Computed values

| Formula | Space group | System | Theory | Result |
|---|---|---|---|---|
| tetragonal Ir5Ni3 | I-4m2, no. 119 | (001) biaxial strain, ε = -2.4% | CHGNet 0.3.0 (machine-learned potential) | energy relative to the unstrained structure 11.80 meV/atom; direction-averaged in-plane stress σip (positive for tension) -6.798 GPa |
| high-pressure O3U | - | shear strain of +1.8% between the [100] and [010] directions | PET-OMat-S (machine-learned potential) | energy relative to the unstrained structure 1.336 meV/atom; shear stress component 1.719 GPa |
| orthorhombic Ca3OSi | Pnma, no. 62 | -0.75% uniaxial deformation along [100] | vdW-DF2 | energy relative to the unstrained structure 0.404 meV/atom; uniaxial tensile stress (negative in compression) -0.742 GPa |
| Cs2ReF6 | P-3m1 | +0.75% biaxial strain in the (0001) plane | CHGNet 0.3.0 (machine-learned potential) | energy relative to the unstrained structure 0.246 meV/atom; direction-averaged in-plane stress σip (positive for tension) 0.246 GPa |
| monoclinic BaNb4O12Sr | P2/m, no. 10 | (100) biaxial strain, ε = +1.2% | r²SCAN | energy relative to the unstrained structure 1.981 meV/atom; direction-averaged in-plane stress σip (positive for tension) 2.150 GPa |
| orthorhombic CoFeMn | Pnma, no. 62 | +2% uniaxial deformation along [010] | MEAM (force field) | energy relative to the unstrained structure 2.971 meV/atom; uniaxial tensile stress (negative in compression) 4.084 GPa |
| tetragonal Al5CuTi4 | P4/mmm, no. 123 | shear strain of +0.75% between the [001] and [110] directions | EAM (force field) | energy relative to the unstrained structure 0.092 meV/atom; shear stress component 0.233 GPa |
| cubic Cl3KMn | Pm-3m, no. 221 | (111) biaxial strain, ε = -2% | MACE-MPA-0 (machine-learned potential) | energy relative to the unstrained structure 4.207 meV/atom; direction-averaged in-plane stress σip (positive for tension) -1.325 GPa |
| D022 NbPd3 | - | (110) biaxial strain, ε = +1.5% | PET-OMAD-S (machine-learned potential) | energy relative to the unstrained structure 7.228 meV/atom; direction-averaged in-plane stress σip (positive for tension) 5.076 GPa |
| monoclinic Al2O4Sr | - | (100) biaxial strain, ε = -1.5% | MACE-MPA-0+D3(BJ) (machine-learned potential) | energy relative to the unstrained structure 2.360 meV/atom; direction-averaged in-plane stress σip (positive for tension) -1.847 GPa |
| tetragonal CrFe2Ni5 | I4/mmm, no. 139 | (001) biaxial strain, ε = -2% | MEAM (force field) | energy relative to the unstrained structure 7.497 meV/atom; direction-averaged in-plane stress σip (positive for tension) -5.388 GPa |
| tetragonal PbSnTe2 | P4/mmm, no. 123 | (001) biaxial strain, ε = -0.75% | PBEsol | energy relative to the unstrained structure 1.595 meV/atom; direction-averaged in-plane stress σip (positive for tension) -1.062 GPa |
| kyanite (Al2O5Si) | - | -1.6% uniaxial deformation along [100] | PET-OMAD-S (machine-learned potential) | energy relative to the unstrained structure 2.510 meV/atom; uniaxial tensile stress (negative in compression) -5.467 GPa |
| orthorhombic BBaF5 | Pmn2_1, no. 31 | (001) biaxial strain, ε = +0.5% | PET-OMat-S+D3(BJ) (machine-learned potential) | energy relative to the unstrained structure 0.183 meV/atom; direction-averaged in-plane stress σip (positive for tension) 0.414 GPa |
| orthorhombic Ba3Ni4O8Sr | Imm2, no. 44 | +1% strain along [001], no Poisson relaxation | PBEsol | energy relative to the unstrained structure 0.579 meV/atom; uniaxial tensile stress (negative in compression) 1.682 GPa |
| tetragonal CoTa2 | I4/mcm, no. 140 | -3% uniaxial deformation along [110] | PBEsol | energy relative to the unstrained structure 8.441 meV/atom; uniaxial tensile stress (negative in compression) -5.668 GPa |
| tetragonal Al5Cu3NiRh | P4mm, no. 99 | +2% biaxial strain parallel to (100), zero out-of-plane strain | SevenNet-0 (machine-learned potential) | energy relative to the unstrained structure 9.389 meV/atom; direction-averaged in-plane stress σip (positive for tension) 5.363 GPa |
| hcp Ru | P63/mmc | -0.8% biaxial strain in the (0001) plane | GFN1-xTB (tight binding) | energy relative to the unstrained structure 2.711 meV/atom; direction-averaged in-plane stress σip (positive for tension) -4.052 GPa |
| cubic Co2MnSn | Fm-3m, no. 225 | +3% uniaxial deformation along [110] | PET-OMat-S (machine-learned potential) | energy relative to the unstrained structure 7.876 meV/atom; uniaxial tensile stress (negative in compression) 6.231 GPa |
| monoclinic PtSe6Sn2 | C2/m, no. 12 | (001) biaxial strain, ε = -2% | r2SCAN+rVV10 | energy relative to the unstrained structure 4.944 meV/atom; direction-averaged in-plane stress σip (positive for tension) -1.615 GPa |
| monoclinic In6S7 | P2_1/m, no. 11 | (001) biaxial strain, ε = +0.75% | r²SCAN | energy relative to the unstrained structure 0.613 meV/atom; direction-averaged in-plane stress σip (positive for tension) 0.620 GPa |
| tetragonal Br6K2Pt | P4/mnc, no. 128 | (001) biaxial strain, ε = +2.25% | PET-OMAD-S (machine-learned potential) | energy relative to the unstrained structure 1.213 meV/atom; direction-averaged in-plane stress σip (positive for tension) 0.269 GPa |
| PNO2F6 | C2/m | +1% biaxial strain in the (001) plane | MACE-MPA-0+D3(BJ) (machine-learned potential) | energy relative to the unstrained structure 0.134 meV/atom; direction-averaged in-plane stress σip (positive for tension) 0.157 GPa |
| WTe2 | P-6m2 | -0.5% biaxial strain in the (0001) plane | r2SCAN+rVV10 | energy relative to the unstrained structure 0.651 meV/atom; direction-averaged in-plane stress σip (positive for tension) -0.772 GPa |